## GaHf₄N₂ (P6₃/mmc, #194), (101̄1)-oriented surface
r2SCAN results
electron work function: 3.70 eV

## BiTeTi₃ (P2₁/m, #11), (001)-oriented surface
r2SCAN results
electron work function: 3.74 eV

## CuNb₂Si₂ (P4/mbm, #127), (310)-oriented surface
r2SCAN results
electron work function: 4.31 eV

## ReRu₃ (P6₃/mmc, #194), (101̄0)-oriented surface
r2SCAN results
electron work function: 4.70 eV

## LaNiSi₂ (Cmcm, #63), (110)-oriented surface, spin polarization neglected
r2SCAN results
electron work function: 2.74 eV

## AgTe2 (Pa-3), (100) surface
r2SCAN+rVV10 results
electron work function: 4.99 eV

## Hägg carbide (C₂Fe₅), (201)-oriented surface
r2SCAN results
electron work function: 4.37 eV

## CGe₃Y₅ (P6₃/mcm, #193), (112̄2)-oriented surface
r2SCAN results
electron work function: 3.45 eV

## Y6C3Te2 (C2/m), (131) surface
r2SCAN results
electron work function: 2.92 eV

## Sc2TiN3 (I4/mmm), (001) surface
r2SCAN results
electron work function: 2.02 eV

## N₄Sc₃Zr₂ (C2/m, #12), (001)-oriented surface
r2SCAN results
electron work function: 3.53 eV

## AlMn₃Nb₂ (P6₃/mmc, #194), (112̄2)-oriented surface
r2SCAN results
electron work function: 4.07 eV

## CaIn₂Pt (Cmcm, #63), (170)-oriented surface
r2SCAN results
electron work function: 3.41 eV

## PrYCo4 (F-43m), (100) surface
r2SCAN results
electron work function: 3.06 eV

## Dy₂Tl (Pmmn, #59), (121)-oriented surface
r2SCAN results
electron work function: 3.52 eV

## Au₅Pt₄ (I4/mmm, #139), (211)-oriented surface
r2SCAN+rVV10 results
electron work function: 5.33 eV

## PRaRh (P2₁3, #198), (210)-oriented surface
r2SCAN results
electron work function: 2.70 eV

## PtSc₂ (Pnma, #62), (102)-oriented surface
r2SCAN results
electron work function: 3.02 eV

## DyIr₂Si₂ (P4/nmm, #129), (111)-oriented surface
r2SCAN results
electron work function: 4.50 eV

## GeN₂Y₃ (P6₃/mmc, #194), (101̄0)-oriented surface
r2SCAN results
electron work function: 2.53 eV

## Al₂BIr₆ (Fm3̄m, #225), (331)-oriented surface
r2SCAN results
electron work function: 5.11 eV

## Cu₆ScSi₂ (P4/mmm, #123), (103)-oriented surface
r2SCAN results
electron work function: 4.38 eV

## Ba₄Bi₄In (P4₂/nmc, #137), (100)-oriented surface
r2SCAN results
electron work function: 3.30 eV

## GeSc₄Te₃ (P2/c, #13), (010)-oriented surface
r2SCAN results
electron work function: 3.38 eV